Simulation summary

With rev-vdW-DF2, we obtain for the reaction Mo(CO)6* → Mo(CO)5* + CO* on Si-terminated tetragonal MoSi2(112) precovered with 4.8 I per nm² (1.65 nm² cell) (remark: this method missed its lab check on clean surfaces' barriers) an activation barrier relative to the adsorbed reactant of 1.32 eV and a saddle-point energy with respect to the gaseous reactant of 0.95 eV. Calculations on the reaction Al(N(CH3)2)3* → Al(N(CH3)2)2* + N(CH3)2* on Al/Ni-terminated NiAl(110) precovered with 12.2 Al per nm² (1.64 nm² cell) with rev-vdW-DF2 (remark: this method missed its lab check on clean surfaces' barriers) yield an activation barrier relative to the adsorbed reactant of 0.60 eV, a saddle-point energy with respect to the gaseous reactant of -1.81 eV and a ΔΔE_TS (covered − clean, each vs. gas phase) of 0.07 eV. Calculations on the reaction HCOOH* → HCOO* + H* on Rh(111) precovered with 1.3 (Cp) per nm² (1.57 nm² cell) with optB88-vdW//rev-vdW-DF2 (remark: the same calculation in rev-vdW-DF2 missed its lab check on clean surfaces' barriers) yield an activation barrier relative to the adsorbed reactant of 0.25 eV and a reverse activation barrier from the separately adsorbed products of 1.04 eV. With optB88-vdW//rev-vdW-DF2, we obtain for the reaction Al(C2H5)3F* → Al(C2H5)3* + F* on Al/Ru-terminated RuAl(110) (remark: the same calculation in rev-vdW-DF2 missed its lab check; a bond is so stretched that an adsorbate may be little more than its pieces) an activation barrier relative to the adsorbed reactant of 0.25 eV. With r²SCAN+rVV10//rev-vdW-DF2, we obtain for CC(CF3)O(a) → CF3CO(a) + C(a) on the iridium (100) surface (remark: the same calculation in rev-vdW-DF2 missed its lab check) an activation barrier relative to the adsorbed reactant of 0.90 eV. Calculations on the reaction Zr(MeCp)2* → Zr(cyclo[C(CH3)CHCCHCH])(MeCp)* + H* on Al-terminated D023-ZrAl3(110) with RPBE//rev-vdW-DF2 (remark: the barrier may be too low, as DFT didn't follow the whole path) yield an activation barrier relative to the adsorbed reactant of 0.82 eV. Calculations on the reaction Ru(acac)2(CO)2* → Ru(acac)2(CO)* + CO* on Ru(0001) precovered with 4.4 C2H5 per nm² (1.59 nm² cell, acac: acetylacetonate) with r²SCAN+rVV10//rev-vdW-DF2 (remark: the same calculation in rev-vdW-DF2 missed its lab check on clean surfaces' barriers; the layer rearranges into a higher form than its reference, and a lower one may exist; the search may have missed a lower arrangement of the layer) yield an activation barrier relative to the adsorbed reactant of 0.41 eV and a ΔΔE_TS (covered − clean, each vs. gas phase) of 1.79 eV. Calculations on the dissociation of adsorbed HCOOH into adsorbed COOH and H on CO-precovered Mo(110) (10.7 CO per nm²) (surface cell area 1.12 nm²) with optB88-vdW//rev-vdW-DF2 (remark: the same calculation in rev-vdW-DF2 missed its lab check on clean surfaces' barriers; the barrier may be too high, as the path starts above the reactants' lowest state) yield an activation barrier relative to the adsorbed reactant of 1.01 eV, a reverse activation barrier from the separately adsorbed products of 1.14 eV and a ΔΔE_TS (covered − clean, each vs. gas phase) of 1.57 eV. With rev-vdW-DF2, we obtain for the reaction AlH2(iPr-amd)* → AlH(iPr-amd)* + H* on Al/Cu-terminated η2-CuAl(001) (axes b < c < a) (iPr-amd: N,N'-diisopropylacetamidinate) (remark: this method missed its lab check) an activation barrier relative to the adsorbed reactant of 0.99 eV and a saddle-point energy with respect to the gaseous reactant of -1.17 eV. With optB88-vdW//rev-vdW-DF2, we obtain for Pt(CH2CHCH2)* → Pt(CH2CCH2)* + H* on Pt(111) (remark: the same calculation in rev-vdW-DF2 missed its lab check) an activation barrier relative to the adsorbed reactant of 1.20 eV. Calculations on the reaction Ni(CH2CHCH2)(Cp)* → Ni(cyclo[CCHCHCHCH])(CH2CHCH2)* + H* on Ni/Si-terminated NiSi(111) precovered with 1.9 (Cp) per nm² (surface cell area 1.54 nm²) with RPBE//rev-vdW-DF2 yield an activation barrier relative to the adsorbed reactant of 1.36 eV and a saddle-point energy with respect to the gaseous reactant of 1.14 eV. Calculations on the reaction SiHCl3* → SiHCl2* + Cl* on Ru/Si-terminated CsCl-type RuSi(110) precovered with 6.2 CO per nm² (0.97 nm² cell) with optB88-vdW//rev-vdW-DF2 (remark: the same calculation in rev-vdW-DF2 missed its lab check on clean surfaces' barriers; DFT didn't follow the whole path) yield an activation barrier relative to the adsorbed reactant of 1.41 eV and a saddle-point energy with respect to the gaseous reactant of 0.77 eV.